First-principles data

LuY₂Pt (Pnma)
functional: r²SCAN
remark: the magnetic order is undecided
magnetic moment: 0.28 μB per atom

Ni₆Sn₂Si (P6̄2m)
functional: r²SCAN
magnetic moment: 0.00 μB per atom